Computed values

| Compound | Case | Functional | Remark | QCC C_Q for Zn-67 [MHz] | Quadrupolar asymmetry parameter ηQ |
|---|---|---|---|---|---|
| low-density a-InGaZnO₄ model with ρ = 5.24 g·cm⁻³ | Zn atom (neighbours O at 1.96, 1.99, 2.03 and 2.05 Å; nearest metal In at 3.16 Å; 2.34 Å from the defect) at an O vacancy (charge +2; the missing O was bonded to 2 In and 2 Zn; nearest metals Zn at 2.3 Å, In at 2.5 Å, Zn at 3.1 Å, Ga at 3.3 Å and In at 3.3 Å) | HSE06 on r²SCAN geometries | such values missed their lab check; a learned potential made the glass | 50.3 | 0.04 |